Computed values

crystal & symmetry & case & functional & CBM depth below vacuum [eV] \\
\hline
YNbIr2Sb2 & Pmn21 & (010) surface, 9.0 Å film & r2SCAN & 3.34 \\